Formula, Space group, Case, Method, Remark, Result, experimental value
CaYZn4, Immm, "neutral Y vacancy, supercell of 24 atoms", r2SCAN+rVV10+SOC, -, DOS near E_F (about ±0.4 eV) 0.600 states/eV per atom, -
C11b Ti2Pd, -, "Y dopant on a Pd site, 1 out of 9", r2SCAN meta-GGA, -, DOS near E_F (about ±0.4 eV) 0.887 states/eV per atom, -
Pt3S2Se2Te2, C2/m, -, r2SCAN+D3(BJ), -, DOS near E_F (about ±0.4 eV) 0.232 states/eV per atom, -
Hf5Ru6Sn, Immm, "Sc dopant on a Hf site (site 2 of 3), 20% Sc doping", OFR2, -, DOS near E_F (about ±0.4 eV) 0.305 states/eV per atom, -
B2 PdCu, Pm-3m, -, mBEEF, "doubtful: the average over energy may be far from the value at the Fermi level itself, and can even change the other way", DOS near E_F (about ±0.4 eV) 1.063 states/eV per atom, -
D019 Mn3Ga, P63/mmc, -, GGA-PBEsol, not the ground state, DOS near E_F (about ±0.4 eV) 1.365 states/eV per atom; DOS spin polarization near E_F 47.72 %; largest local magnetic moment (spin contribution) 1.034 μ_B, "ordered moment 2.4 μB (D0_19, for Mn)"
Ga2AlN2P, P3m1, "In substituting for Ga (next to 4 N), 1 in 8", DFT-LDA, -, DOS near E_F (about ±0.4 eV) 0.085 states/eV per atom, -
Mg3VRh4, P4/mmm, "neutral Mg vacancy (8-fold site), supercell of 32 atoms", GGA-PBEsol, -, DOS near E_F (about ±0.4 eV) 0.892 states/eV per atom; DOS spin polarization near E_F 8.16 %; net μ_spin per cell 1.081 μ_B; largest local magnetic moment (spin contribution) 0.265 μ_B, -